DFT results

With SCAN, we obtain for lead copper oxide (PbCuO2) in P4/nmm a N(E) within ~0.2 eV of EF of 0.244 states/eV per atom.
With revPBE, we obtain for silver zirconium sulfide (AgZrS2) in R3m a N(E) within ~0.2 eV of EF of 0.436 states/eV per atom and a Fermi-surface average of vF of 4.444 10⁵ m/s.
Calculations on TiZr2N3 in P-3m1 (on the lattice of HfZr2N3) with DFT (PBE) yield a N(E) within ~0.2 eV of EF of 0.393 states/eV per atom.
Calculations on PtCoO2 in R-3m (-1.5% uniaxial strain along [11-20]) with DFT (r2SCAN) yield a N(E) within ~0.2 eV of EF of 0.133 states/eV per atom and a uniaxial normal stress (compression negative) of -4.661 GPa.
With DFT (PBEsol), we obtain for Ag3Ga in Pm-3m a N(E) within ~0.2 eV of EF of 0.308 states/eV per atom and a Fermi-surface average of vF of 11.48 10⁵ m/s.
With DFT (r2SCAN), we obtain for magnesium zinc antimonide (Mg4ZnSb) in R-3m (remark: doubtful) a N(E) within ~0.2 eV of EF of 0.229 states/eV per atom.
Calculations on CGePb2 in P3m1 with DFT (PBE) yield a N(E) within ~0.2 eV of EF of 0.329 states/eV per atom.
With revTPSS, we obtain for the Pt-Li compound PtLi4 in Im-3m a N(E) within ~0.2 eV of EF of 0.222 states/eV per atom.
With DFT (PBE), we obtain for the Ta-Ru-Co-Al compound TaRuCoAl in P4mm a N(E) within ~0.2 eV of EF of 0.560 states/eV per atom and a Fermi-surface average of vF of 2.931 10⁵ m/s.
With DFT (PBEsol), we obtain for CaCuOS in Pmmm (remark: doubtful) a N(E) within ~0.2 eV of EF of 0.266 states/eV per atom.
Calculations on RbCuMnN2 in P-4m2 (at 3 GPa) with DFT-LDA yield a N(E) within ~0.2 eV of EF of 0.633 states/eV per atom, a spin polarization P close to the Fermi level of 22.13 % and a largest local spin magnetic moment μ_spin of 2.450 μB.
With DFT-LDA, we obtain for MoNbSSe3 in P3m1 (+1% (0001) biaxial strain) a N(E) within ~0.2 eV of EF of 0.459 states/eV per atom.
With DFT (r2SCAN), we obtain for ruthenium cobalt silicide (RuCoSi2) in P4/mmm a N(E) within ~0.2 eV of EF of 0.410 states/eV per atom and a Fermi-surface average of vF of 4.113 10⁵ m/s.
Calculations on Ti2GeSi3 in C2 with vdW-DF-cx yield a N(E) within ~0.2 eV of EF of 0.364 states/eV per atom.
Calculations on alpha-Ti in P63/mmc (at 8 GPa) with DFT (PBE) yield a N(E) within ~0.2 eV of EF of 1.028 states/eV per atom and a Fermi-surface average of vF of 2.828 10⁵ m/s.
Calculations on ω-Ta with DFT (PBEsol) (remark: doubtful: the average over energy may be far from the value at the Fermi level itself, and can even change the other way) yield a N(E) within ~0.2 eV of EF of 1.037 states/eV per atom.
With DFT (PBEsol), we obtain for the Ag-Au-Sn compound Ag3Au3Sn2 in R3m (lattice fixed to that of Ag3Cu3Sn2) a N(E) within ~0.2 eV of EF of 0.227 states/eV per atom.
Calculations on the Al-Pt compound AlPt2 in I4/mmm with AM05 yield a N(E) within ~0.2 eV of EF of 0.366 states/eV per atom.
Calculations on ZrReS3Te in P3m1 with SCAN yield a N(E) within ~0.2 eV of EF of 0.800 states/eV per atom.
Calculations on the Sc-Fe-In-Al compound Sc4Fe2InAl in Pmmm with LAK yield a N(E) within ~0.2 eV of EF of 0.320 states/eV per atom.
With RPBE, we obtain for GeNi4Si3 in Pm (-0.75% (010) biaxial strain) a N(E) within ~0.2 eV of EF of 0.288 states/eV per atom.
Calculations on HfNi2Si2 in I4/mmm (-1% biaxial strain in the (001) plane) with rVV10+SOC yield a N(E) within ~0.2 eV of EF of 0.560 states/eV per atom.
Calculations on molybdenum hydride (MoH) in P4_2/mmc with DFT (PBE) yield a N(E) within ~0.2 eV of EF of 0.573 states/eV per atom and a Fermi-surface average of vF of 4.800 10⁵ m/s.
Calculations on 4H-Ag in P6_3/mmc (initial structure: P63/mmc) with SCC-DFTB (tight binding) yield a N(E) within ~0.2 eV of EF of 0.346 states/eV per atom, a Fermi-surface average of vF of 11.29 10⁵ m/s and an E − E(R-3m) of -0.82 meV/atom.